Simulation summary

Crystal & Space group & Case & Theory & Remark & net spin moment [Bohr magnetons per atom] \\
\hline
PbRhRuO$_{6}$ & P312, trigonal & 8 GPa & DFT-PBEsol & - & 0.10 \\
CaMn2As2 & P21/m & - & MS0 & - & 1.25 \\
TaVO$_{4}$ & F222, orthorhombic & - & DFT-PBEsol & not the ground state & 0.00 \\
Ni$_{2}$Mo & Fd-3m, cubic & in the unit cell of NbNi$_{2}$ & OFR2 & - & 0.09 \\
Sc3CoIn2 & P4/mmm & +2.4% biaxial strain in the (110) plane, other dimensions held & BEEF-vdW & - & 0.07 \\
Al$_{2}$Rh$_{3}$Fe & P4/mmm, tetragonal & uniaxial strain ∥ [100]: -1.5% & DFT-HSE06 & - & 0.77 \\
MnNb$_{2}$ & I4/mcm, tetragonal & - & WC & - & 0.26 \\
NiAuFe & I4mm, tetragonal & - & DFT-r2SCAN & - & 1.26 \\
AgCo$_{2}$Ru & P3m1, trigonal & 6 GPa & LAK & - & 1.25 \\
Co$_{3}$Fe$_{2}$Mn & P4/mmm, tetragonal & under biaxial strain of -2.4% in the (110) plane & BLYP & - & 2.26 \\
InRuBa$_{2}$O$_{6}$ & Fm-3m, cubic & under biaxial strain of +1.5% in the (111) plane & PBEsol+SOC & not the ground state & 0.30 \\
InAgPdCo & Pmmm, orthorhombic & - & v2-sregTM & - & 0.40 \\
CoC$_{2}$N$_{2}$S$_{2}$ & C2/m, monoclinic & 2 GPa & PBE0 & doubtful: the run may have ended in a false, metastable or unconverged electronic or spin state & 0.14 \\
MnCuAs & P4/nmm, tetragonal & under biaxial strain of -3% in the (001) plane, other dimensions fixed & MS-B86bl & not the ground state & 0.96 \\
VCdMgO$_{4}$ & Cm, monoclinic & - & DFT (LDA) & - & 0.14 \\
Sc2TiTe4 & Cmmm & on the lattice of Sc2HfTe4 & DFT-r2SCAN & - & 0.21 \\
Zr5Cr & Cmmm & - & DFT-HSE06 & - & 0.29 \\
VNbHfN$_{3}$ & P312, trigonal & - & DFT-r2SCAN & - & 0.17 \\
Mn$_{2}$BaSb$_{2}$ & I4/mmm, tetragonal & uniaxial strain ∥ [100]: +1% & vdW-DF-C09 & not the ground state & 1.43 \\
CaReF6 & R-3m & on the lattice of SrReF6 & optB88-vdW & - & 0.38 \\
AlRuSr$_{2}$O$_{6}$ & Fm-3m, cubic & under biaxial strain of +1.5% in the (001) plane & DFT (LDA) & not the ground state & 0.18 \\
Al$_{3}$Rh$_{2}$Mn & P4/mmm, tetragonal & under biaxial strain of -1.5% in the (001) plane & LDA (VWN) & - & 0.37 \\
MnInSi & Pmmm & - & DFT-r2SCAN & - & 0.00 \\
VTiS$_{3}$Se & Cm, monoclinic & - & vdW-DF-cx+SOC & - & 0.16 \\